HF-induced Si–Si bond scission in the silicon model cluster Si(SiH3)F2–SiH3 in the aqueous phase, 1 further explicit water, etchant at 1 mol/L, direct path with no adduct / DLPNO-CCSD(T)/CBS//B3LYP-D4 plus ωB97M-V/SMD solvation (remark: this method missed its lab check; the change with temperature is unreliable) / log10 k (Eyring, per bond, k in s⁻¹, 80 °C, 1 M etchant) -7.5
aqueous cleavage of the Ge-Si bond of Ge(OSiH3)2(SiH3)-SiH3 (a cluster model of SiGe under its native oxide) by F⁻, 3 further explicit waters, etchant at 1 mol/L, associative path / r2SCAN-D4/SMD//B3LYP-D4 (remark: this method missed its lab check; the change with temperature is unreliable; B3LYP-D4 and ωB97M-V disagree, so the saddle may be misplaced; ωB97M-V's barriers for Ge and SiGe are far above those from measured etch rates) / log10 k (Eyring, per bond, k in s⁻¹, 80 °C, 1 M etchant) -8.2
aqueous-phase oxidation of SiH2(OH)-GeH3 (a model cluster for SiGe) with H2O2 at the Si-Ge bond, 3 further explicit waters, etchant at 1 mol/L, multistep oxidation / r2SCAN-D4/SMD//B3LYP-D4 (remark: this method missed its lab check; the change with temperature is unreliable; ωB97M-V's barriers for Ge and SiGe are far above those from measured etch rates) / log10 k (Eyring, per bond, k in s⁻¹, 80 °C, 1 M etchant) 1.6
breaking of the zinc–oxygen bond by aqueous OH⁻ in the Zn(OH)(H2O)2–OIn(OH)2(H2O) cluster model of indium, gallium, zinc or tin oxide (for example IGZO or ITO), 3 further explicit waters, etchant at 1 mol/L, hydrolysis / PBE0-D3(BJ)/SMD//B3LYP-D4 (remark: this method missed its lab check; the change with temperature is unreliable; the metal has fewer neighbors than in many solids, so may react far more easily than its film; the metal may hold too few waters; ωB97M-V's barriers on metals are below measured ones; forms with a further bridge, which can be much lower, were left out) / log10 k (Eyring, per bond, k in s⁻¹, 80 °C, 1 M etchant) 6.1